First-principles data

* powellite (CaMoO4), -0.8% biaxial strain in the (100) plane: r2SCAN meta-GGA energy difference ΔE with respect to the unstrained lattice 0.930 meV/atom, average in-plane stress (σ_xx + σ_yy)/2 (tensile > 0) -1.136 GPa
* BaBi4O6Br2 in I4/mmm: HSE06+D3(BJ) (remark: doubtful) calculated band-gap energy 0.54 eV
* orthorhombic calcium tin zinc oxide (CaSn2ZnO4) in Imm2: SevenNet-l3i5+D3(BJ) (machine-learned potential) (remark: without LO-TO splitting) highest-frequency Γ mode without LO–TO splitting 516 cm^-1
* cubic intermetallic MoCr4In in F-43m: HSE06 hybrid DFT atomic volume 13.2 Å³/atom
* tetragonal intermetallic RuMnPt3Ni in P4mm, at 2 GPa: DFT (PBEsol) density of states within about 0.2 eV of the Fermi energy 1.263 states/eV per atom, spin polarization near the Fermi level 0.61 %, largest single-site spin moment (m_max) 3.303 μB
* Pt4NiAl2Ru3 in Amm2: HISS calculated band-gap energy 0.00 eV
* tetragonal intermetallic MoCoFe2 in P4/mmm: MACE-MPA-0 (machine-learned potential) lowest zone-center optical phonon frequency (negative if imaginary) 111.6 cm^-1
* tetragonal Pb2HgSTe2 in I4/mmm: BLYP calculated band-gap energy 0.00 eV